crystal & symmetry & case & theory & strain perpendicular to the (0001) plane [%] \\
\hline
KSn₄P₃O₁₂ & R3c & biaxially strained by -2.4% in the (0001) plane & DFT (PBE) & 1.057 \\
tin silicide (SnSi₇) & P3m1 & biaxially strained by -1% in the (0001) plane & DFT (PBEsol) & 0.378 \\
hafnium tantalum tungsten carbide (HfTa₂WC₄) & R3m & biaxially strained by -2% in the (0001) plane & DFT (r2SCAN) & 1.375 \\
gallium aluminum nitride (GaAlN₂) & P3m1 & biaxially strained by +1.6% in the (0001) plane & DFT (PBEsol) & -0.847 \\